Calculated properties

When AlGa₂AsSe₃ [Cm] is calculated with DFT-r2SCAN, the mean electron effective mass is 0.13 electron masses.
We ran DFT-PBEsol on SrHN [I4mm] and found that its static dielectric constant is 14.5.